DFT results

| Crystal | Symmetry | Theory | Formation energy from the elements [eV per atom] | lab value |
|---|---|---|---|---|
| Na$_{2}$O (sodium oxide) | P4$_{2}$/mnm, #136 | DFT (LDA) | -1.35 | Na2O (Fm-3m): formation enthalpy -415.9 kJ/mol (298 K) |